First-principles data

PBEsol gives a (110)-oriented GaInAs2 surface (I-42d, tetragonal) (6.2 Å slab) a specific surface energy of 0.65 J m⁻².